Simulation summary

Nb<sub>3</sub>Ir in Pm-3n, No. 223, (210) surface plane | r²SCAN | γ<sub>surf</sub> 2.82 J m-2
Zn6VO4(PO4)3 in P1 | PBE0 | ΔH<sub>f</sub> -2.08 eV per atom
BaNd<sub>2</sub>S<sub>4</sub> in Pnma, No. 62 | HSE06 | volume per atom 27.5 A^3/atom
Ti4NbN5 in I4/m | r²SCAN | volume per atom 9.8 A^3/atom
Zn<sub>3</sub>BeSe<sub>4</sub> in P-43m, No. 215, substitutional Si on the Se site (Si<sub>Se</sub>) | the study of a defect (r²SCAN, against HSE06's band edges, with one trapped carrier's self-interaction removed) | defect formation energy E<sub>f</sub> (E<sub>F</sub> at midgap, most favorable chemical potentials) 2.44 eV
rock-salt argentous fluoride | HSE06 | calculated E<sub>g</sub> 1.36 eV [measured: band gap 2.8 eV (rocksalt, indirect)]
IrPd<sub>2</sub>Be<sub>3</sub> in P4/mmm, No. 123, (001) surface plane | PET-MAD, on structures that it relaxed and DFT didn't (remark: on the Pd side of (001), nearest to Pd) | activation energy for dissociative chemisorption of H<sub>2</sub>(g) (ML potential energies and geometries) 0.01 eV | ΔE‡(H<sub>2</sub>* dissociation, MLIP//MLIP) 0.17 eV | H<sub>2</sub> dissociation TS energy from a machine-learning potential on structures it optimized 0.01 eV | MLIP energy of adjacent coadsorbed H<sub>2</sub> fragments (MLIP-relaxed structures) -0.42 eV
Sr<sub>2</sub>ZnMoO<sub>6</sub> in I4/m, No. 87 | HSE06 | minimum vertical separation between the two lowest conduction bands near the CBM (HSE06, up to 5 eV) 0.52 eV
K2NiF4-type calcium orthosilicate, N at an interstitial site (N<sub>i</sub>) | the study of a defect (r²SCAN, against HSE06's band edges) | defect formation energy E<sub>f</sub> (E<sub>F</sub> at midgap, most favorable chemical potentials) 5.26 eV | midgap interstitial formation energy E<sub>form</sub> relative to the elemental phase 4.23 eV
ZrPd<sub>2</sub> in I4/mmm, No. 139, (112) surface plane | r²SCAN | vacuum work function 3.88 eV
Y<sub>3</sub>Cu<sub>2</sub>Al<sub>7</sub> in R-3m, No. 166, (10-14) surface plane | r²SCAN | γ<sub>surf</sub> 1.49 J m-2
SrCu<sub>2</sub>Se<sub>2</sub> in Pnma, No. 62 | r²SCAN | volume per atom 20.4 A^3/atom
ZnNiW<sub>2</sub>O<sub>8</sub> in P2/c, No. 13, neutral vacancy on the O sublattice (V<sub>O</sub>), in the oxygen-rich limit | r²SCAN+U | E<sub>form</sub> 5.23 eV
MnCo<sub>5</sub> in Cmmm, No. 65 | r²SCAN | bulk modulus B 177 GPa
pyrochlore scandium pyrosilicate | r²SCAN (remark: without LO-TO splitting) | highest optical phonon frequency at Γ 879 cm-1
AgHg<sub>2</sub>BS<sub>4</sub> in Pmn2<sub>1</sub>, No. 31 | TASK | calculated TASK lowest direct band gap minus fundamental band gap 0.00 eV
Nb<sub>21</sub>S<sub>8</sub> in I4/m, No. 87, (100) surface plane | r²SCAN+rVV10 | γ<sub>surf</sub> 2.12 J m-2
LiBa<sub>16</sub>Cu<sub>15</sub>O<sub>24</sub> in Cm, No. 8, treated as non-magnetic | r²SCANh | calculated E<sub>g</sub> 3.11 eV
CdPdAs4O12 in P-31m, (0001) surface | r²SCAN | ionization potential (IP) 6.06 eV
C49 zirconium disilicide | a learned potential, on slabs that it relaxed and DFT didn't | Wulff-averaged surface energy from slabs optimized by a machine learning interatomic potential without DFT relaxation 1.90 J m-2 | percentage area of the dominant form in the equilibrium habit, from slabs optimised with a machine-learned interatomic potential and not DFT 17 % | Wulff shape flatness (MLIP-relaxed slabs, no DFT relaxation) 1.106 | equilibrium crystal shape (ECS) elongation from MLFF-relaxed slabs without DFT relaxation 1.03 | sphericity Ψ of the Wulff construction from slabs optimized with a machine-learned interatomic potential and not with DFT 0.97
pyrochlore cadmium niobate | HSE06 | calculated E<sub>g</sub> 3.55 eV
Ca3Si2O7 in P21/c, interstitial P | the study of a defect (r²SCAN, against HSE06's band edges) | defect formation energy E<sub>f</sub> (E<sub>F</sub> at midgap, most favorable chemical potentials) 3.29 eV | midgap interstitial formation energy E<sub>form</sub> relative to the elemental phase 3.25 eV
Cd4GeS6 in Cc | HSE06 | calculated E<sub>g</sub>^dir 2.45 eV | calculated band gap with SOC 2.44 eV | volumetric mass density 4.47 g cm⁻³ | energy relative to the most stable decomposition products 13 meV per atom [measured: band gap 2.52 eV, band gap 2.49 eV (single crystal, direct, photocurrent quantum yield spectra), density 4.7 g/cm³ (monoclinic)]
Sr7ZnAl12O24Se2 in R3m, (11-20) surface | r²SCAN (remark: perhaps lowered by a distortion) | γ<sub>surf</sub> 1.51 J m-2
chalcopyrite MgSnAs<sub>2</sub>, (110) surface plane | r²SCAN (remark: on (110), next to As and Mg) | r2SCAN activation energy for dissociation of adsorbed H<sub>2</sub> 1.08 eV | r2SCAN activation energy for H<sub>2</sub> dissociation from the gas phase 0.982 eV | E<sub>FS</sub>(H<sub>2</sub> dissociation, adjacent fragments, r²SCAN) 0.77 eV | E<sub>TS</sub> for H<sub>2</sub> dissociation in r2SCAN 0.98 eV
Ni<sub>6</sub>PtSb in Fm-3m, No. 225 | PBEsol | volume per atom 12.0 A^3/atom
Nb2CoGa3 in P63/mmc | r²SCAN | bulk modulus B 173 GPa
Ba<sub>3</sub>Bi<sub>2</sub>O<sub>8</sub> in R-3m, No. 166 | mBJ | calculated minimum direct gap minus fundamental gap with the modified Becke–Johnson potential 0.00 eV
TbHf4N6 in Cmcm | r²SCAN (remark: 4f levels left out) | calculated E<sub>g</sub> 0.00 eV
SrAg2In2 in Pnma, (101) surface | r²SCAN | γ<sub>surf</sub> 0.78 J m-2
GaAlSb<sub>2</sub> in R3m, No. 160 | HSE06 | calculated E<sub>g</sub>^dir 1.00 eV | calculated band gap with SOC 0.77 eV
SrMgCo(PO<sub>4</sub>)<sub>2</sub> in P-1, No. 2 | r²SCAN+U | bulk modulus B 81 GPa